Computed values

interstitial B at the Σ3 (112)[1-10] symmetric tilt grain boundary in L12 Al3Sc, most stable interstitial site, one solute atom per 1.64 nm² by r2SCAN (remark: not checked against measurements) => segregation energy relative to an interstitial site in bulk Al3Sc (negative = favourable) -1.20 eV